{"formula": "Rb4LiSc2CuP4", "sg": "P-42m, tetragonal", "xc": "r²SCAN+rVV10", "magnetic moment [μB per atom]": 0.0}